With r2SCAN, we obtain for CuIn2S3Cl [R-3m] a r2SCAN gap without the coupling of 0.65 eV.
With r2SCAN, we obtain for LaFeNi4 intermetallic [P-6m2] a volume of 14.4 Å³/atom.
With r²SCAN with spin–orbit coupling, we obtain for Sr2CdAsP [Cmc2_1] a valence split off energy of 0.13 eV, a valence spin splitting of 0.00 meV, a valence spin splitting coefficient α of 0.09 eV Å and a conduction spin splitting of 0.00 meV.
With r²SCAN+U, we obtain for strontium manganese tin oxide (Sr3MnSn2O9) [P-3m1] an electron mass (in the ab plane) of 0.60 m_e and an electron mass (along c) of 0.66 m_e.
Calculations on barium strontium titanium sulfide (BaSrTiS4) [P2_1/m] with r²SCAN+rVV10 yield an elastic constant (C11) of 63.5 GPa, an elastic constant (C12) of 18.0 GPa, an elastic constant (C13) of 33.5 GPa, an elastic constant (C22) of 57.3 GPa, an elastic constant (C23) of 20.2 GPa and an elastic constant (C33) of 84.2 GPa.
With r2SCAN, we obtain for B2 DyAl (remark: metallic, and in good metals electrons carry most of the heat) an electronic thermal conductivity by Wiedemann Franz at 300 K (PBEsol) of 33 W/(m K), a bulk over shear modulus of 1.77, a longitudinal sound speed of 4.19 km/s, a transverse sound speed of 2.38 km/s, a mean sound speed of 2.64 km/s, a Debye temperature of 277 K and a minimum lattice thermal conductivity of 0.62 W/(m K).
With r²SCAN+rVV10, we obtain for potassium indium iodide (KIn5I6) [C2/m] a band centre from the valence band top (filled shells, I 5p) of -2.63 eV.
Calculations on TiNb2S4 [C2/m] with r2SCAN yield a mean Bader basin volume (Ti) of 9.9 Å³, a mean Bader basin volume (Nb) of 13.3 Å³ and a mean Bader basin volume (S) of 21.7 Å³.
With HSE06, we obtain for TlF4 [C2/m] a computed band gap of 4.37 eV.
With r2SCAN, we obtain for Sc3Mg2Pd3 [P63/mcm] a quadrupole coupling size (Mg) of 0.980 MHz, a highest NQR line (Mg) of 0.294 MHz, a field gradient Vzz (Pd) of -5.90 ×10²¹ V/m², a field gradient's asymmetry (Pd) of 0.92, a quadrupole coupling size (Pd) of 94.2 MHz and a highest NQR line (Pd) of 25.3 MHz.
With r2SCAN, we obtain for MnPd4Zn3 intermetallic [Pmmm] an elastic constant (C11) of 184 GPa, an elastic constant (C12) of 136 GPa, an elastic constant (C13) of 137 GPa, an elastic constant (C22) of 217 GPa, an elastic constant (C23) of 115 GPa and an elastic constant (C33) of 217 GPa.
Calculations on C7H9AuN4S2 [P-1] with r²SCAN+rVV10 yield an electron mass (at 4° from b) of 0.72 m_e, an electron mass (at 5° from a) of 10 m_e and an electron mass (at 3° from the normal to the ab plane) of 29 m_e.
With HSE06, we obtain for cesium gold bromide (Cs3Au2Br) [Immm] a computed least direct gap of 3.23 eV, a computed band gap with spin-orbit coupling of 3.07 eV and a computed least direct gap with spin-orbit coupling of 3.19 eV.
With r²SCAN with spin–orbit coupling, we obtain for C14H10BrNO2 [Cc] a valence spin splitting of 0.00 meV and a conduction spin splitting of 0.00 meV.
Calculations on Ba2As2O7 [P-1] with r2SCAN yield a hole mass (at 11° from a) of 22 m_e and a hole mass (at 11° from b) of 37 m_e.
Calculations on La3RuPt2 intermetallic [P4/mmm] with r2SCAN yield a computed band gap with spin-orbit coupling of 0.00 eV.
Calculations on Y2Ag2TeSe3 [Cm] with r²SCAN+rVV10 yield a distance to the next valence band of 0.46 eV.
Calculations on Y4RuPt intermetallic [C2/c] with r2SCAN yield a states at Fermi level with spin-orbit coupling of 0.95 per eV per atom and a cohesive energy with spin-orbit coupling of 5.23 eV/atom.
Calculations on Ba5Si2Sb [I4/mcm] with r2SCAN yield a bulk over shear modulus of 1.61, a longitudinal sound speed of 3.35 km/s, a transverse sound speed of 1.95 km/s, a mean sound speed of 2.17 km/s, a Debye temperature of 190 K and a minimum lattice thermal conductivity of 0.35 W/(m K).
Calculations on sodium lead aluminum fluoride (NaPb2AlF8) [P-1] with r2SCAN yield an electron mass (at 14° from [1−10]) of 0.66 m_e, an electron mass (at 24° from [110]) of 1.0 m_e and an electron mass (at 19° from c) of 1.3 m_e.
With r2SCAN, we obtain for HfZr6In5 [P2/m] an electrons per atom (filled shells, Hf 5d) of 3.0, a band centre from the Fermi level (filled shells, Hf 5d) of -1.34 eV, an electrons per atom (filled shells, Zr 4d) of 3.1, a band centre from the Fermi level (filled shells, Zr 4d) of -1.46 eV, an electrons per atom (filled shells, In 5s) of 1.1 and a band centre from the Fermi level (filled shells, In 5s) of -6.06 eV.
With r²SCAN+rVV10, we obtain for MnGa2TeSe3 [P1] a largest spin moment within a sphere of 4.27 μB.
Calculations on Pt2TaGa intermetallic [P6_3/mmc] with r2SCAN yield an interband ε2 (0.5 eV) of 2.1, an interband ε2 (0.75 eV) of 5.2, an interband ε2 (1 eV) of 15, an interband ε2 (1.25 eV) of 26, an interband ε2 (1.5 eV) of 18 and an interband ε2 (2 eV) of 9.3.
Calculations on Hf5Sb [C2/m] with r2SCAN yield a mean Bader charge (Hf) of 0.29 e and a mean Bader charge (Sb) of -1.46 e.
Calculations on strontium titanium tungsten oxide (Sr2TiWO6) [P-1] with r²SCAN+U yield a volume of 12.4 Å³/atom.
Calculations on Mg6NiAu5 intermetallic [Cmmm] with r2SCAN yield a resistivity times mean free path along worst axis of 10.1 ×10⁻¹⁶ Ω m².
With HSE06, we obtain for Mn12O5F19 [P1] a computed band gap of 0.00 eV.
With r2SCAN, we obtain for Fe2AlSi [Fm-3m] a states at the Fermi level per eV per atom of its element (Fe 3d) of 1.10, a states at the Fermi level per eV per atom of its element (Al 3p) of 0.10 and a states at the Fermi level per eV per atom of its element (Si 3p) of 0.082.
With HSE06, we obtain for FeAsO4 [P6_422] a computed least direct gap of 4.51 eV.
Calculations on YHIBr [R3m] with r²SCAN+rVV10 yield a quadrupole coupling size (Br) of 24.5 MHz and a highest NQR line (Br) of 12.2 MHz.
With r2SCAN, we obtain for CaRhTeO6 [P312] a mean electron effective mass of 8.90 m_e.
With r2SCAN, we obtain for SrCaSn intermetallic [Pnma] a mean Bader charge (Sr) of 1.32 e, a mean Bader charge (Ca) of 1.30 e and a mean Bader charge (Sn) of -2.62 e.